First-principles data

At the RPA@r2SCAN level, Sc4PN3 in #221 (remark: doubtful: the cell and its end members may not have kept one structure) shows an alloy formation enthalpy from the Fm-3m parent compounds ScN and ScP of 384.2 meV per atom.
According to DFT (r2SCAN), Sc4P3N in #221 (remark: doubtful: the cell and its end members may not have kept one structure) has an alloy formation enthalpy from the Fm-3m parent compounds ScN and ScP of 280.9 meV per atom.